Computed values

Zn5S2SeTe2 (Cm) (biaxially strained by +1% in the (001) plane) was studied in DD-r2SCANH+SOC, where its calculated band gap equals 2.23 eV.
RuAs4 (P-1) was studied in SevenNet-l3i5 (machine-learned potential), where its volume equals 19.6 Å³/atom.
Ag2SnSTe2 (Cmc21) was studied in r²SCAN, where its formation energy equals -0.20 eV/atom.
Within r²SCAN, HfIr2Ga (I4/mmm) (biaxially strained by -2.4% in the (001) plane) is found to have a strain normal to the (001) plane of 2.654 %.